DFT results

## monoclinic Be$_{2}$Ge$_{2}$PBi$_{3}$ (No. 5)
PBEsol results
atomic volume: 24.6 Å³/atom

## monoclinic FeBiTe (No. 14)
PBE0 results
atomic volume: 21.3 Å³/atom

## tetragonal SrFeCoSi$_{2}$ (No. 119), +2.25% biaxial strain in the (001) plane
HISS results
atomic volume: 17.2 Å³/atom

## Pd2Zn3 (R-3m)
PBEsol results
atomic volume: 13.8 Å³/atom